DFT results

CHOH(ads) on Rh(111) precovered with cyclopentadienyl (Cp) groups at 1.3 per nm², cell cross-section 1.57 nm^2 by rev-vdW-DF2 => minimum bond length from adsorbed-species carbon to surface rhodium 2.05 Å, intramolecular C–H bond length of the adsorbed species 1.11 Å, intramolecular C–O bond length of the adsorbed species 1.37 Å, intramolecular O–H bond length of the adsorbed species 0.99 Å